{"formula": "bare C54 TiSi₂(001) surface", "case": "reaction MoCl5 → MoCl4* + Cl* at a full inhibitor layer of aniline (bound by aniline → C6H6N* + H*; 4.5 per nm²), 1.57 nm² supercell, gas pressure 10 Pa", "xc": "transition-state theory on optB88-vdW//r2SCAN+rVV10", "remark": "not checked against measurements; from a constrained structure, not a true saddle; its electronic state is in doubt; other bonds change too; the adsorbed precursor is ionized, so this holds only at about one per cell; the inhibitors move aside, over an unknown barrier; the product can fall back, so it assumes a further step that takes 1 s; the slab has a lower form; the top may be a constrained point on the way into the layer; with estimated vibrations", "log10(net TOF / s⁻¹) at 250 °C, without competing reactions": -18.8, "log10(net TOF / s⁻¹) at 400 °C, without competing reactions": -15.2}
{"formula": "bare W(110)", "case": "reaction WF6 → WF5* + F* at a full inhibitor layer of acetylacetone (enol) (bound by Hacac → C5H7O2* + ½ H2; 2.7 per nm²), 1.48 nm² cell", "xc": "r2SCAN+rVV10", "remark": "not checked against measurements; the inhibitors move aside, over an unknown barrier; the top may be a constrained point on the way into the layer", "TS energy relative to separated reactants [eV]": 0.36, "shift of the transition-state energy by the inhibitor, inhibited less uninhibited surface, each at its best site [eV]": 2.46}
{"formula": "Si(100)-(2×1), with one OH and one H on each dimer, and every OH on the same side of the row versus amorphous SiO2 with 4.1 OH per nm²", "case": "initial uptake of methoxo(methyl)bis(methylcyclopentadienyl)hafnium with no inhibitor, precursor at 10 Pa", "xc": "transition-state theory on r2SCAN+rVV10 (no better than guessing on published processes)", "remark": "this method missed its lab check on sticking probabilities; first steps on ideal surfaces, not a film's selectivity; one patch of a glass that a learned potential made; the reference surface relaxed to a lower form; the slab has a lower form; this approach missed its lab check on selectivity", "log10 relative uptake rate of the hydroxylated Si surface with respect to SiO₂ at 150 °C": -2.3, "log10 relative uptake rate of the hydroxylated Si surface with respect to SiO₂ at 250 °C": -2.7, "log10 relative uptake rate of the hydroxylated Si surface with respect to SiO₂ at 350 °C": -2.5}
{"formula": "amorphous HfO2 with 6.7 OH per nm²", "case": "reaction O-H* + HfCl4 → O-HfCl3* + HCl at a full inhibitor layer of imidazole (bound by imidazole + OH* → C3H3N2* + H2O; 3.3 per nm²), 1.19 nm² cell", "xc": "optB88-vdW//r2SCAN+rVV10", "remark": "not checked against measurements; an unconfirmed saddle; one patch of a glass that a learned potential made", "TS energy relative to separated reactants [eV]": -0.92, "energy barrier with respect to the adsorbed state [eV]": 1.29, "shift of the transition-state energy by the inhibitor, inhibited less uninhibited surface, each at its best site [eV]": 0.57}
{"formula": "Si(100)(2×1) saturated with one OH/H pair per dimer (all OH on one side of the row)", "case": "reaction O-H* + Ru(dmbd)(CO)3 → O-Ru(CO)3(dmbd·H)* (Ru(dmbd)(CO)3 = tricarbonyl(2,3-dimethylbutadiene)ruthenium), supercell area of 1.18 nm²", "xc": "r2SCAN+rVV10", "remark": "not checked against measurements", "reaction energy before product desorption, relative to the separated reactants [eV]": -0.48}
{"formula": "bare Ru(0001)", "case": "reaction C3H4F3S* → C3H3F3 + SH* at a full inhibitor layer of CF3C2H4SH (bound by CF3C2H4SH → C3H4SF3* + ½ H2; 5.7 per nm²), 1.57 nm² cell", "xc": "r2SCAN+rVV10", "H–S bond length of the newly formed bond in the product [Å]": 1.37}
{"formula": "SiOCH model surface of methylated a-SiO₂ (2.8 Si-CH₃/nm², 1.4 OH/nm²)", "case": "reaction O-H* + Al(iBu)3 → O-Al(iBu)2* + isobutane (Al(iBu)3 = triisobutylaluminium) at a full inhibitor layer of (dimethylamino)trimethylsilane (bound by SiMe3(NMe2) + H* → SiC3H9* + C2H7N; 0.7 per nm²), 1.45 nm² supercell, gas pressure 10 Pa", "xc": "transition-state theory on HSE06-D3(BJ)//r2SCAN+rVV10", "remark": "not checked against measurements; one patch of a glass that a learned potential made; the slab may have a lower form; with estimated vibrations", "Arrhenius activation energy at 250 °C, relative to the adsorbed state [eV]": 1.51, "log10 of the surface reaction rate constant relative to the adsorbed state, k in s⁻¹, T = 250 °C": -2.9, "log kb (base 10, backward reaction, s⁻¹) at 250 °C": -12.0, "log10 of the desorption rate constant of the gaseous product in s⁻¹ at 250 °C": 12.8, "log10 of the reactive uptake coefficient at 250 °C": -14.0}
{"formula": "bare cubic TaN(100), distorted", "case": "full inhibitor layer of 3-hexyne (bound by hexyne → C6H9* + ½ H2), 1.54 nm² cell, 3.2 molecules per nm²", "xc": "r2SCAN+rVV10", "remark": "its electronic state is in doubt", "largest opening diameter after removal of the most weakly bound molecule [Å]": 4.1, "fractional surface coverage by the molecules' van der Waals spheres": 0.98, "largest gap diameter [Å]": 0.7, "average elevation of the molecules' outermost atoms above the surface [Å]": 4.8}